Calculated properties

| crystal | method | remark | static dielectric constant |
|---|---|---|---|
| amorphous Zr67Hf25Ta8 oxide | r2SCAN | a learned potential made the glass | 24.2 |
| amorphous Sn31Zr27Ga23In19 oxide | r2SCAN | a learned potential made the glass | 16.7 |
| amorphous Si71Al29 oxynitride with 28% N | r2SCAN | a learned potential made the glass | 6.46 |
| amorphous Sn$_{0.39}$Ga$_{0.23}$In$_{0.21}$Mg$_{0.17}$O$_{1.61}$ | r2SCAN | a learned potential made the glass | 14.8 |
| amorphous Ge$_{0.25}$Se$_{0.08}$S$_{0.67}$ | r2SCAN | a learned potential made the glass | 5.62 |
| amorphous Zr$_{0.51}$Ba$_{0.28}$Ti$_{0.21}$O$_{1.72}$ | r2SCAN | a learned potential made the glass | 18.4 |
| amorphous Al$_{0.71}$Sc$_{0.29}$O$_{1.5}$ | r2SCAN | a learned potential made the glass | 11.1 |
| amorphous Ge$_{0.34}$Te$_{0.66}$ | r2SCAN | a learned potential made the glass | 27.8 |
| amorphous Ta52Ga26Zn22 oxide | r2SCAN | a learned potential made the glass | 16.6 |
| amorphous silicon lanthanum oxynitride (La/(Si+La) = 0.35, N/(N+O) = 0.55) | r2SCAN | a learned potential made the glass | 15.0 |
| amorphous silicon aluminum calcium oxynitride (Al/(Si+Al+Ca) = 0.19, Ca/(Si+Al+Ca) = 0.06, N/(N+O) = 0.65) | r2SCAN | a learned potential made the glass | 8.39 |
| amorphous silicon boron aluminum lanthanum oxynitride (B/(Si+B+Al+La) = 0.24, Al/(Si+B+Al+La) = 0.18, La/(Si+B+Al+La) = 0.17, N/(N+O) = 0.17) | r2SCAN | a learned potential made the glass | 8.28 |
| amorphous Ti$_{0.49}$Al$_{0.36}$Ge$_{0.15}$O$_{1.82}$ | r2SCAN | a learned potential made the glass | 15.7 |
| amorphous Si71Sr29 oxide | r2SCAN | a learned potential made the glass | 6.84 |
| amorphous Si$_{0.68}$Ca$_{0.25}$K$_{0.07}$O$_{1.645}$ | r2SCAN | a learned potential made the glass | 6.09 |
| amorphous zirconium hafnium oxynitride (Hf/(Zr+Hf) = 0.47, N/(N+O) = 0.13) | r2SCAN | a learned potential made the glass | 23.5 |
| amorphous Al60Si40 oxide | r2SCAN | a learned potential made the glass | 6.40 |
| amorphous Si$_{0.63}$Ba$_{0.37}$O$_{1.63}$ | r2SCAN | a learned potential made the glass | 9.00 |
| amorphous As$_{0.24}$Sb$_{0.1}$Se$_{0.44}$S$_{0.22}$ | r2SCAN | a learned potential made the glass | 12.3 |
| amorphous La85Al15 oxide | r2SCAN | a learned potential made the glass | 25.2 |
| amorphous Ga$_{0.19}$Ge$_{0.38}$Se$_{0.43}$ | r2SCAN | a learned potential made the glass | 18.7 |
| amorphous La$_{0.6}$Nb$_{0.4}$O$_{1.9}$ | r2SCAN | a learned potential made the glass | 22.1 |
| amorphous hafnium yttrium magnesium oxynitride (Y/(Hf+Y+Mg) = 0.2, Mg/(Hf+Y+Mg) = 0.18, N/(N+O) = 0.3) | r2SCAN | a learned potential made the glass | 20.5 |
| amorphous Si$_{0.72}$Ti$_{0.12}$B$_{0.08}$P$_{0.08}$O$_2$ | r2SCAN | a learned potential made the glass | 4.65 |
| amorphous Sn$_{0.64}$In$_{0.29}$Mg$_{0.07}$O$_{1.785}$ | r2SCAN | a learned potential made the glass | 14.9 |
| amorphous In$_{0.68}$Zn$_{0.32}$O$_{1.34}$ | r2SCAN | a learned potential made the glass | 14.6 |
| amorphous W$_{0.4}$Te$_{0.6}$O$_{2.4}$ | r2SCAN | a learned potential made the glass | 23.6 |
| amorphous H50Si34N9B7 at 1.886 g/cm³ | r2SCAN | a learned potential made the glass | 7.84 |
| amorphous Ta$_{0.6}$La$_{0.4}$O$_{2.1}$ | r2SCAN | a learned potential made the glass | 19.8 |
| amorphous In$_{0.61}$Ga$_{0.17}$Zn$_{0.14}$Ge$_{0.08}$O$_{1.47}$ | r2SCAN | a learned potential made the glass | 14.3 |
| amorphous In$_{0.73}$Ge$_{0.14}$Al$_{0.13}$O$_{1.57}$ | r2SCAN | a learned potential made the glass | 16.3 |
| amorphous hafnium aluminum scandium oxynitride (Al/(Hf+Al+Sc) = 0.22, Sc/(Hf+Al+Sc) = 0.06, N/(N+O) = 0.06) | r2SCAN | a learned potential made the glass | 17.8 |